Calculated properties

When Nb$_{16}$CrAl$_7$C$_8$ in P$\bar{6}$m2 is calculated with GGA-PBEsol, the rigidity modulus is 114 GPa and the tensile modulus is 282 GPa.

We ran r2SCAN+U+rVV10 on Cu3FeRh4O9 in P-6m2 and found that its mean atomic volume is 11.5 A^3/atom.

We ran r²SCAN on HfZr$_3$W$_2$Re$_6$ in Cm and found that its rigidity modulus is 76 GPa and its tensile modulus is 207 GPa.

We ran r2SCAN+U on GaMoO$_3$ in P6$_3$/mmc and found that its rigidity modulus is 79 GPa and its tensile modulus is 210 GPa.

We ran r²SCAN on Fe$_2$NiSn$_3$ in Cmmm and found that its calculated density is 8.14 g/cc, its formation energy with respect to competing phases is 106 meV atom⁻¹, its cohesive energy is 3.90 eV/atom and its electronic DOS g(E$_F$) is 0.66 per eV per atom.

When TlCu$_3$Ti$_2$S$_5$ in Cmcm is calculated with r²SCAN, the calculated E$_g$ (direct) is 0.51 eV and the calculated band gap in the presence of spin-orbit coupling is 0.39 eV.

We ran r²SCAN on the (001) surface of Ti3Mo13 in Amm2 (another cut) and found that its E$_{surf}$ is 2.90 J/m².

When CFeO4Tl in P2_1/c is calculated with r2SCAN+U, the mean atomic volume is 13.5 A^3/atom.